## BaCaAg$_4$ (Pmmm), m/n superlattice, m = 1, n = 1
PBEsol+D3(BJ) results
remark: doubtful: it relaxed to a cell whose proportions differ from the given one's by over 8%
density of states within about 0.4 eV of the Fermi energy: 0.411 states/eV per atom

## Cu$_6$TiIn (Pmm2), m/n superlattice, m = 1, n = 1
r2SCAN results
density of states within about 0.4 eV of the Fermi energy: 0.478 states/eV per atom

## ZrCu (Cmmm)
PBEsol results
density of states within about 0.4 eV of the Fermi energy: 0.963 states/eV per atom

## YbNi2As2 (I4/mmm)
r2SCAN results
remark: doubtful: the average over energy may be far from the value at the Fermi level itself, and can even change the other way
density of states within about 0.4 eV of the Fermi energy: 2.043 states/eV per atom